1. Ni3Cl5Br in Cm: DFT (LDA) formation energy from the elements -0.76 eV per atom
2. Sc2Zn2InGaO8 in Cm: MACE-MPA-0 (machine-learned potential) formation energy from the elements -2.32 eV per atom